First-principles data

r2SCAN+rVV10 predicts that Sr3Ca3SnS8 in R-3m has a formation energy of -2.1 eV per atom.

r2SCAN gives Ba3Cu2P4 in C2/m a formation energy of -0.9 eV per atom.

r2SCAN predicts that CaY₅Rh₆ in Immm, #71 has a formation energy of -0.8 eV per atom.

r2SCAN gives Ca3Ce2ZrP6 in C2/m a formation energy of -1.5 eV per atom.

r2SCAN predicts that CrZn₇ in Fm3̄m, #225 has a formation energy of 0.0 eV per atom.

r2SCAN predicts that Mn₃Fe in Immm, #71 has a formation energy of 0.0 eV per atom.

r2SCAN+U predicts that Tl₂AgFeF₆ in R3̄, #148 has a formation energy of -2.1 eV per atom.

r2SCAN predicts that Pd₂CuAu₃In₃ in P6̄2m, #189 has a formation energy of -0.3 eV per atom.

r2SCAN predicts that Y₃RuRh₂ in P4/mmm, #123 has a formation energy of -0.7 eV per atom.

r2SCAN predicts that Fr3NaCd2F9 in P-3m1 has a formation energy of -2.6 eV per atom.

r2SCAN gives Pd₇Ga₃ in C2/m, #12 a formation energy of -0.6 eV per atom.

r2SCAN predicts that CuZn(SO4)2 in C2/m has a formation energy of -1.4 eV per atom.